Simulation summary

cubic ordered In0.25Al0.75As (P-43m), Re_{In} center, chemically ordered alloy
functional: r²SCAN
nearest-neighbour distance d_NN of Re (neighbour: As), charge -1: 2.43 angstrom
magnitude of the Re displacement from its lattice site for defect charge -1: 0.09 angstrom